{"formula": "monoclinic HfAl₂F₈", "sg": "C2/m", "case": "(010)-plane biaxial strain: +2%", "xc": "HSE", "lattice constant a [Å]": 8.583, "lattice constant b [Å]": 6.796, "lattice constant c [Å]": 5.279, "density [g/cm³]": 4.146, "mean distance to the nearest neighbour [Å]": 1.925, "shortest distance from Hf to its first shell of neighbours [Å]": 2.002}
{"formula": "tetragonal CuAuAl₂Se₄", "sg": "I4̄", "case": "at a pressure of 2 GPa", "xc": "HSEsol", "calculated band gap [eV]": 1.8}
{"formula": "SnSiO4", "sg": "P4122", "xc": "r²SCAN", "formation energy [eV/atom]": -2.1}
{"formula": "triclinic SnTeS₄", "sg": "P1̄", "xc": "rev-vdW-DF2", "hole mass (harmonic mean over directions) [m_e]": 0.928}